hybrid DFT (HSE06) run on orthorhombic NbW₃Mo₂ (Imma) finished: computed band gap = 0.0 eV
DFT (r2SCAN) run on tetragonal RuO₂(110) surface (P4₂/mnm), 12.6 Å thick film finished: computed band gap = 0.0 eV [observed: bulk RuO2 (rutile, P42/mnm): band gap 0 eV (metallic, no gap)]
HISS run on SrAgCu, slab cut parallel to the (11-20) plane, approximately 11 Å thick, with Cd on the outermost Ag sites finished: computed band gap = 0.0 eV
evGW0@r2SCAN run on monoclinic Mg₂Al₃GaO₈ (Cm) finished: computed band gap = 7.1 eV